DFT results

Formula  Space group  Case  Functional  Remark  Formation energy [eV]
W4YO12  I4/mmm  neutral hydrogen in an interstitial position (H_i), 34 atoms per supercell, pure elements as reference  r²SCAN  doubtful: a missing or small moment may come from starting with too little spin, or none  3.38
Ga4Al2BP7  R3m  neutral Ga vacancy (site 3 of 4), 56-atom cell, from the pure elements  r2SCAN+D4  doubtful  4.48